Computed values

Calculations on a Ti atom (bonded to 4 Cl, and to 2 F of the surface) of intact adsorbed TiCl4 on AlN(0001) with 3/4 ML of F (1 ML = one per top-layer Al atom) (coverage 1.00 per nm²) with r2SCAN+rVV10 (remark: the slab has an unscreened polarization field; a bond of the surface opens) yield a min. Ti-Cl bond distance of 2.15 Å, a maximum bond distance r$_{max}$(Ti–Cl) of 2.55 Å, a distance from Ti to the nearest surface F atom of 2.02 Å, a max. Ti-F bond length (adsorbate-substrate) of 2.06 Å and a vertical distance above the highest heavy atom of the adsorbate-free surface of 1.3 Å.